Task: estimate the r2SCAN ΔSCF on r2SCAN+rVV10 geometries result for a surface Al atom (bonded to 3 O, and to C and Zn of the adsorbate; level with the adsorbate-free surface's top heavy atom) beside intact adsorbed ZnEt2 on clean amorphous Al2O3 surface (coverage 0.90 per nm²) (remark: its lab check passed, but had no case like this; one small patch, and a learned potential made the glass; its calibration, in a metal, may not carry over; at best metastable, as a reacted form is lower; a bond of the surface opens).
Answer: EB(Al 2p3/2) (adsorbate-free surface E_vac = 0, calibrated to one experimental line) 78.76 eV

Task: estimate the r2SCAN ΔSCF on r2SCAN+rVV10 geometries result for a surface Al atom (bonded to 3 N, and to O of the adsorbate; 1.9 Å below the adsorbate-free surface's top heavy atom) beside reacted CO2 (turned into CH2NO2 (with NH2 from the slab, on Al)) on AlN(0001), with NH2 on three in four of the top Al atoms and NH3 on the rest (coverage 1.00 per nm²) (remark: its lab check passed, but had no case like this; the slab has an unscreened polarization field; the slab's own field lowers the top's lines by roughly 0.55 eV against the substrate's; its calibration, in a metal, may not carry over; other products may be lower).
Answer: EB(Al 2p3/2) (adsorbate-free surface E_vac = 0, calibrated to one experimental line) 77.63 eV

Q: What does PBEsol ΔSCF on r2SCAN+rVV10 geometries give for a surface Al atom (bonded to 9 Al, and to C of the adsorbate; 0.2 Å above the adsorbate-free surface's top heavy atom; one of 2 alike) beside intact adsorbed CF2 on adsorbate-free Al(111) (coverage 0.91 per nm²) (remark: its lab check passed, but had no case like this; at best metastable, as a reacted form is lower)?
A: The EB(Al 2p3/2) (EF = 0, calibrated to one experimental line) is 72.63 eV and the aluminum 2p3/2 core-electron binding energy shift (ΔCEBE) from the same level in the substrate is -0.02 eV.